Calculated properties

formula & space group & system & method & remark & result \\
\hline
CoNi & P-6m2 & (11-20) surface, 4.9 Å film & BEEF-vdW & - & magnetic moment per atom 1.26 μ_B/atom \\
LiCuAl2Se4 & I-4 & neutral Li vacancy, 64-atom cell & OFR2 & doubtful: the moment doesn't fit the electron count, so bands are partly filled on this k-mesh & total spin magnetic moment of the cell 0.733 μ_B; maximum site-projected spin moment 0.068 μ_B \\